First-principles data

- m-HfO$_2$ ($\bar{1}$11) slab in vacuum (P21/c, 6 cation layers), Sm-doped in the top cation layer, 2 Sm on Hf sites and 1 oxygen vacancy per 44 Å², unpassivated: one-shot HSE06 on r2SCAN+rVV10 orbitals and geometries (remark: the same calculation in r2SCAN+rVV10 missed its lab check) segregation energy from the film's middle (negative if favorable) -1.338 eV per Sm